DFT results

Formula  Symmetry  System  Functional  Result
HfGa3LaCa2Si2O14  C2  -  hybrid DFT (HSE06)  calculated band gap 5.9 eV
Hg2Ti2N  P-3m1  -  DFT (r2SCAN)  density 10.86 g/cm³; energy above competing phases 14 meV/atom; cohesive energy 3.92 eV/atom; states at Fermi level 0.52 per eV per atom
AlCoF6  Fm-3m  -  hybrid DFT (HSE06)  calculated least direct gap 3.88 eV
Ti6KSb8  P6/mmm  -  r2SCAN+rVV10  magnetic moment 0.0 μB per atom
VSc2O5  Cmc2_1  -  r2SCAN+rVV10  shear modulus 68 GPa; Young's modulus 180 GPa
Al3RuSc2  P6_3/mmc  -  DFT (r2SCAN)  shear modulus 75 GPa; Young's modulus 187 GPa
nickel gallate  P2_1/m  -  r2SCAN+U  formation energy -1.9 eV per atom
cesium ditungstate  P-1  (1 0 0) slab  DFT (r2SCAN)  surface energy 0.2 J/m²